Computed values

At the RPBE//rev-vdW-DF2 level, an adlayer of NH on Hf/N-terminated HfN(100) (1.03 nm² cell) (remark: not checked against measurements; the surface itself rearranges; the program warned about an electronic state) shows a mean formation energy per adsorbate (3.9 per nm², against NH3(g) and H2(g)) of 0.04 eV.